[GGA-PBEsol] Co segregated to the coincidence interface between Rh(111) and TiN(001), 1.00 nm² of interface per solute atom, surface cell ratio 16:11, relative rotation 4.3°, residual TiN strain 2.4% / -0.8% (remark: the same calculation in r2SCAN missed its lab check; an idealized interface, with no sites tried inside the TiN): free-surface minus interface segregation energy per solute atom (Rice-Wang, negative = embrittling), with the solute on the TiN fracture surface = 2.91 eV
[DD-PBE0 on HSE06 geometries] zinc-blende gallium monophosphide, vacancy on the Ga sublattice paired with substitutional Si on the Ga site, charge -1, spin 1/2, about C1 symmetry, nucleus: P with 3 Ga at 2.31 to 2.33 Å, 3.63 Å from the atom with the most spin: atomic spin population (Voronoi partitioning) = 0.019 electrons
[HSE] ordered Sc0.125Al0.875N [Cm, No. 8], substitutional Re on the Al site, ordered-alloy cell, site 2a, N coordination number 4, mean interatomic distance to these N atoms 1.91 Å: E_ZPL (electron capture, initial charge +2) = 3.05 eV, d_FC (electron capture, initial charge state +2) = 0.66 eV, average phonon energy for electron capture in charge state +2 = 85 meV, lower bound on the Huang–Rhys factor S for electron capture in charge state +2 = 7.7, classical barrier for nonradiative electron capture in the +2 charge state = 2.18 eV, luminescence peak if a centre of charge +2 captures an electron radiatively = 2.40 eV
[transition-state theory on HSE06-D3(BJ)//r2SCAN+rVV10 with a CCSD(T) cluster correction] hydroxylated α-quartz SiO2(10-10) with 7.6 vicinal silanols nm⁻², etch step (*O)Si(OH)3 + H2O(g) + H2O(g) → *OH + H2O(g) + Si(OH)4(g) (H2O breaking the last Si-O back bond, with a second H2O as the proton's relay; once the site has reacted with 2 H2O), 1.31 nm² supercell (remark: r2SCAN+rVV10 missed its lab check on barriers; a higher saddle may lie on the way; other bonds change too; the products lie above the transition state): base-10 logarithm of the first-order rate constant in s⁻¹ for reaction of the adsorbed reactant at 25 °C = -17.6, base-10 logarithm of the first-order rate constant in s⁻¹ for reaction of the adsorbed reactant at 250 °C = -5.1, base-10 logarithm of the first-order rate constant in s⁻¹ for reaction of the adsorbed reactant at 600 °C = 1.5
[r²SCAN] amorphous InZnO_x (In/Zn = 1/2), O atom (bonded to 1 In and 3 Zn; 3.08 Å from the defect) at an O vacancy holding one H (charge -1; as H on metal; the missing O was bonded to 3 In and 1 Zn; nearest metals In at 2.2 Å, In at 2.2 Å, Zn at 2.3 Å, In at 2.3 Å and In at 3.1 Å) (remark: such values missed their lab check; a learned potential made the glass; it may ionize in a larger cell; metals trap two of the electrons, and in HSE06 such forms are almost never as stable as charge +1): ¹⁷O quadrupolar coupling constant C_Q = -2.38 MHz, electric field gradient asymmetry parameter = 0.62
[r2SCAN+rVV10] hexagonal La2O3(0001) with 7.5 HF nm⁻² adsorbed on the initially clean surface, surface unit cell of 1.20 nm² (remark: a rebuilt layer, which a real surface needn't reach; from a provisional projection): mean fluorine–lanthanum ICOHP for added fluorine that is 4-fold coordinated by lanthanum and sits over 0.6 Å below at least one of those atoms = -2.34 eV, avg. F-La ICOBI bond order (added F bonded to 4 La, ≥1 of them over 0.6 Å above it) = 0.24
[RPBE//r2SCAN+rVV10] β-ZrF4(100) with one added ZrF4 unit, reaction Zr* + 4 F* + 2 Hdmae(g) → ZrF2(dmae)2(g) + 2 HF(g) (dmae = 2-dimethylaminoethoxide) at the added Zr atom (originally bonded to 6 F), 1.54 nm² cell (remark: r2SCAN+rVV10 missed its lab check on which materials etch): ΔE_rxn per atom removed (overall reaction) = 0.55 eV
[HSE06 ΔSCF on r2SCAN+rVV10 geometries] HfO2(-111) (monoclinic, clean surface), surface O atom (bonded to 2 Hf, and to Si of the adsorbate; 0.1 Å above the adsorbate-free surface's top heavy atom) beside the adsorbed product of the step SiH2(NEt2)2 → SiH2(NEt2)* + NEt2*, adsorbed at an areal density of 0.76/nm² (remark: its lab check passed, but had no case like this; the product may have lower forms): binding energy E_b of the oxygen 1s level with respect to the vacuum level of the surface without adsorbates (calibrated to one measured line) = 536.44 eV, O 1s CLS relative to the substrate component = 0.95 eV